With ωB97M-V//ωB97X-D3(BJ), we obtain for the gas-phase dissociation CrO2(OH)(OiPr) → CrO2(OH) + OiPr (remark: not checked against measurements; the double hybrid and the other functionals disagree) a dissociation energy at 0 K of 2.88 eV.